| Crystal | Case | Theory | Remark | Log10 of the rate constant of crossing the barrier in s⁻¹ (from the start of the path, 100 °C) | Log10 of the rate constant of crossing the barrier in s⁻¹ (from the start of the path, 200 °C) | Log10 of the rate constant of crossing the barrier in s⁻¹ (from the start of the path, 300 °C) | Log10 of the rate constant of crossing the barrier in s⁻¹ (from the start of the path, 400 °C) |
|---|---|---|---|---|---|---|---|
| amorphous SiO₂ with 4.1 × 10¹⁴ OH groups/cm² | reaction O-H* + O-Al(NMe2)2* → (O)2Al(NMe2)* + HNMe2 (later ligand exchange; following O-H* + Al(NMe2)3 → O-Al(NMe2)2* + HNMe2; the grafted Al is bonded to one O and one OH of the surface), 1.45 nm² cell | transition-state theory on r2SCAN+rVV10 | this method missed its lab check on barriers; may be largely strain; one patch of a glass that a learned potential made; the products lie above the transition state | 11.2 | 11.6 | 11.9 | 12.1 |